DFT results

r2SCAN gives orthorhombic BaPb (space group Cmcm) an unscreened Drude plasma energy of 2.14 eV, a minimum unscreened plasma energy over polarizations of 1.07 eV, a lowest plasmon frequency of 9.40 eV, a solar absorptance at zero transmittance of 56 %, a visible light transmittance of a 10 nm film of 27 % and a hyperbolic bandwidth of 0.02 eV.
r2SCAN predicts that Cu2ZrSi (space group Cmcm) has an unscreened Drude plasma energy of 3.34 eV, a minimum unscreened plasma energy over polarizations of 2.92 eV, a lowest plasmon frequency of 17.16 eV, a solar absorptance at zero transmittance of 47 %, a visible light transmittance of a 10 nm film of 22 % and a hyperbolic bandwidth of 0.00 eV.
r2SCAN gives cubic YMnCo₄ (space group F4̄3m) an unscreened Drude plasma energy of 4.10 eV, a lowest plasmon frequency of 9.22 eV, a −ε1/ε2 at 633 nm of 0.25, a solar absorptance at zero transmittance of 37 %, a visible light transmittance of a 10 nm film of 21 % and an average imaginary part of the interband relative permittivity (800–2500 nm) of 43.
r2SCAN gives orthorhombic YCuZn₄ (space group Pmma) an unscreened Drude plasma energy of 4.67 eV, a minimum unscreened plasma energy over polarizations of 3.44 eV, a lowest plasmon frequency of 13.19 eV, a −ε1/ε2 at 633 nm of 0.11, a solar absorptance at zero transmittance of 37 % and a visible light transmittance of a 10 nm film of 21 %.
r2SCAN gives orthorhombic Ti₃WIr₂ (space group Cmmm) an unscreened Drude plasma energy of 3.23 eV, a minimum unscreened plasma energy over polarizations of 2.96 eV, a lowest plasmon frequency of 12.05 eV, a solar absorptance at zero transmittance of 39 %, a visible light transmittance of a 10 nm film of 11 % and a hyperbolic bandwidth of 0.00 eV.
r2SCAN predicts that orthorhombic Ca₂MgZn₂ (space group Immm) has an unscreened Drude plasma energy of 5.05 eV, a minimum unscreened plasma energy over polarizations of 3.81 eV, a lowest plasmon frequency of 10.31 eV, a −ε1/ε2 at 633 nm of 2.1, a solar absorptance at zero transmittance of 22 % and a visible light transmittance of a 10 nm film of 47 %.
r2SCAN predicts that rhombohedral La₆CoIn₂C (space group R3̄) has an unscreened Drude plasma energy of 2.27 eV, a minimum unscreened plasma energy over polarizations of 2.16 eV, a lowest plasmon frequency of 11.05 eV, a solar absorptance at zero transmittance of 45 %, a visible light transmittance of a 10 nm film of 23 % and a hyperbolic bandwidth of 0.00 eV.
r2SCAN gives Pd3InBi2 (space group Cmcm) an unscreened Drude plasma energy of 4.71 eV, a minimum unscreened plasma energy over polarizations of 4.64 eV, a lowest plasmon frequency of 11.12 eV, a −ε1/ε2 at 633 nm of 1.0, a solar absorptance at zero transmittance of 28 % and a visible light transmittance of a 10 nm film of 30 %.
r2SCAN gives UFe2Si2 (space group I4/mmm) an unscreened Drude plasma energy of 3.63 eV, a minimum unscreened plasma energy over polarizations of 3.31 eV, a lowest plasmon frequency of 17.11 eV, a solar absorptance at zero transmittance of 46 %, a visible light transmittance of a 10 nm film of 26 % and a hyperbolic bandwidth of 0.00 eV.
r2SCAN gives orthorhombic Ta₁₂Sn₃As (space group Pmmm) an unscreened Drude plasma energy of 3.22 eV, a minimum unscreened plasma energy over polarizations of 3.15 eV, a lowest plasmon frequency of 19.90 eV, a solar absorptance at zero transmittance of 43 %, a visible light transmittance of a 10 nm film of 17 % and a hyperbolic bandwidth of 0.00 eV.
r2SCAN gives orthorhombic La₆PtAu₅ (space group Immm) an unscreened Drude plasma energy of 4.39 eV, a minimum unscreened plasma energy over polarizations of 4.10 eV, a lowest plasmon frequency of 10.48 eV, a −ε1/ε2 at 633 nm of 0.32, a solar absorptance at zero transmittance of 39 % and a visible light transmittance of a 10 nm film of 37 %.
r2SCAN predicts that tetragonal TiCu₂Zn₃ (space group P4/mmm) has an unscreened Drude plasma energy of 5.50 eV, a minimum unscreened plasma energy over polarizations of 3.86 eV, a lowest plasmon frequency of 14.34 eV, a −ε1/ε2 at 633 nm of 0.42, a solar absorptance at zero transmittance of 34 % and a visible light transmittance of a 10 nm film of 32 %.
r2SCAN gives orthorhombic MgIn₂Sn₃ (space group Cmmm) an unscreened Drude plasma energy of 7.33 eV, a minimum unscreened plasma energy over polarizations of 6.01 eV, a lowest plasmon frequency of 12.33 eV, a −ε1/ε2 at 633 nm of 1.1, a solar absorptance at zero transmittance of 20 % and a visible light transmittance of a 10 nm film of 12 %.
r2SCAN gives tetragonal SrMg₂Ag₂ (space group I4/mmm) an unscreened Drude plasma energy of 5.79 eV, a minimum unscreened plasma energy over polarizations of 5.37 eV, a lowest plasmon frequency of 7.76 eV, a −ε1/ε2 at 633 nm of 2.3, a solar absorptance at zero transmittance of 19 % and a visible light transmittance of a 10 nm film of 43 %.
r2SCAN predicts that tetragonal CaIrPtGa₂ (space group P4/nmm) has an unscreened Drude plasma energy of 4.21 eV, a minimum unscreened plasma energy over polarizations of 3.85 eV, a lowest plasmon frequency of 14.03 eV, a −ε1/ε2 at 633 nm of 0.41, a solar absorptance at zero transmittance of 35 % and a visible light transmittance of a 10 nm film of 27 %.
r2SCAN predicts that IrGa (space group C2/m) has an unscreened Drude plasma energy of 4.79 eV, a minimum unscreened plasma energy over polarizations of 3.15 eV, a lowest plasmon frequency of 21.08 eV, a −ε1/ε2 at 633 nm of 0.06, a solar absorptance at zero transmittance of 45 % and a visible light transmittance of a 10 nm film of 26 %.
r2SCAN gives NiRh2B2 (space group C2/c) an unscreened Drude plasma energy of 3.76 eV, a minimum unscreened plasma energy over polarizations of 3.20 eV, a lowest plasmon frequency of 22.26 eV, a solar absorptance at zero transmittance of 43 %, a visible light transmittance of a 10 nm film of 22 % and a hyperbolic bandwidth of 0.00 eV.
r2SCAN predicts that Sc2NiOs3 (space group R-3m) has an unscreened Drude plasma energy of 3.96 eV, a minimum unscreened plasma energy over polarizations of 2.20 eV, a lowest plasmon frequency of 16.73 eV, a −ε1/ε2 at 633 nm of 0.08, a solar absorptance at zero transmittance of 35 % and a visible light transmittance of a 10 nm film of 12 %.
r2SCAN predicts that monoclinic Ti₂NbC₂ (space group C2/c) has an unscreened Drude plasma energy of 3.81 eV, a minimum unscreened plasma energy over polarizations of 3.12 eV, a lowest plasmon frequency of 17.98 eV, a solar absorptance at zero transmittance of 48 %, a visible light transmittance of a 10 nm film of 28 % and a hyperbolic bandwidth of 0.00 eV.
r2SCAN predicts that trigonal LiMg₃Rh₂ (space group P3̄m1) has an unscreened Drude plasma energy of 4.35 eV, a minimum unscreened plasma energy over polarizations of 4.13 eV, a lowest plasmon frequency of 14.11 eV, a −ε1/ε2 at 633 nm of 0.70, a solar absorptance at zero transmittance of 34 % and a visible light transmittance of a 10 nm film of 34 %.
r2SCAN gives orthorhombic Sc₂FeB₆ (space group Pbam) an unscreened Drude plasma energy of 1.92 eV, a minimum unscreened plasma energy over polarizations of 1.64 eV, a lowest plasmon frequency of 21.74 eV, a solar absorptance at zero transmittance of 51 %, a visible light transmittance of a 10 nm film of 24 % and a hyperbolic bandwidth of 0.00 eV.
r2SCAN predicts that tetragonal RhPt₄ (space group I4/m) has an unscreened Drude plasma energy of 7.43 eV, a −ε1/ε2 at 633 nm of 0.96, a solar absorptance at zero transmittance of 20 %, a visible light transmittance of a 10 nm film of 15 %, a hyperbolic bandwidth of 0.00 eV and an average imaginary part of the interband relative permittivity (800–2500 nm) of 60.
r2SCAN predicts that hexagonal vanadium diboride has an unscreened Drude plasma energy of 6.16 eV, a minimum unscreened plasma energy over polarizations of 5.81 eV, a lowest plasmon frequency of 11.70 eV, an interband absorption edge of 0.64 eV, a −ε1/ε2 at 633 nm of 0.51 and a solar absorptance at zero transmittance of 37 %.
r2SCAN predicts that tetragonal ScPd₇Te₂ (space group I4/mmm) has an unscreened Drude plasma energy of 2.98 eV, a minimum unscreened plasma energy over polarizations of 2.68 eV, a −ε1/ε2 at 633 nm of 0.08, a solar absorptance at zero transmittance of 42 %, a visible light transmittance of a 10 nm film of 21 % and a hyperbolic bandwidth of 0.00 eV.